Calculated properties

formula  symmetry  case  method  result
Ba₆Cd₂In₃Na  Immm  +2% biaxial strain in the (010) plane  HISS+SOC  density of electronic states g(E) within roughly 0.4 eV on either side of the Fermi level 0.714 states/eV per atom; elastic strain energy 2.838 meV atom⁻¹; average in-plane stress (σ_xx + σ_yy)/2 (tensile > 0) 0.544 GPa
Al₂In₃SbTe₆  C2/m  -  HSE12s  density of electronic states g(E) within roughly 0.4 eV on either side of the Fermi level 0.192 states/eV per atom
BaGa₃In  Fmm2  -  WC  density of electronic states g(E) within roughly 0.4 eV on either side of the Fermi level 0.291 states/eV per atom
Ga₂InSrZn  C2  -  DFT-PBEsol  density of electronic states g(E) within roughly 0.4 eV on either side of the Fermi level 0.306 states/eV per atom
CrNi₉W₂  P-3m1  -  DFT (LDA)  density of electronic states g(E) within roughly 0.4 eV on either side of the Fermi level 1.231 states/eV per atom; degree of spin polarisation around E_F 22.59 %; max. atomic spin moment m_s 2.743 μ_B
As₂LaNiPd  F222  -  HISS+SOC  density of electronic states g(E) within roughly 0.4 eV on either side of the Fermi level 0.249 states/eV per atom; E_mix (ref. LaNi₂As₂ and LaPd₂As₂, both I4/mmm) 43.80 meV atom⁻¹
Ga₂NP  P4/mmm  -  DFT-r2SCAN  density of electronic states g(E) within roughly 0.4 eV on either side of the Fermi level 0.360 states/eV per atom
HfMo3Se2Te6  P3m1  -  r²SCAN+rVV10  density of electronic states g(E) within roughly 0.4 eV on either side of the Fermi level 0.211 states/eV per atom